Simulation summary

r2SCAN gives In2VTi3Hf2C2 (No. 69) a mean distance from V to its 2 nearest neighbours of 2.010 Å. PBEsol predicts that Zr2Ti3VO2 (Imm2) has a mean distance from V to its 2 nearest neighbours of 2.048 Å.